Task: estimate the r²SCAN on HSE06 geometries result for a substitutional zinc impurity at the silicon site in zinc-blende carborundum (3C polytype, charge 0, spin 1, about C3v symmetry, nucleus: C with 3 Si at 1.85 to 1.87 Å and 1 Zn at 2.09 Å, with the most spin, mean of 3 alike).
Answer: net spin on the atom (in its Voronoi cell) 0.364 electrons

Task: estimate the DD-PBE0 on HSE06 geometries result for a substitutional indium impurity at the hafnium site adjacent to a substitutional tin impurity at the hafnium site in m-hafnium(IV) oxide (charge 0, spin 1/2, about C1 symmetry, nucleus: Hf with 7 O at 2.04 to 2.22 Å, 2.22 Å from the atom with the most spin) (remark: a lower, rearranged state exists).
Answer: net spin on the atom (in its Voronoi cell) -0.012 electrons

Task: estimate the PBEsol on HSE06 geometries result for a substitutional aluminum impurity at the hafnium site adjacent to a substitutional yttrium impurity at the zirconium site in ordered Hf₀.₅Zr₀.₅O₂ (space group Pc) (polar orthorhombic phase, Hf and Zr in alternate (001) planes, charge -1, spin 1/2, about C1 symmetry, nucleus: Hf with 7 O at 2.02 to 2.37 Å, 2.37 Å from the atom with the most spin) (remark: this charge is never the stable one).
Answer: net spin on the atom (in its Voronoi cell) -0.008 electrons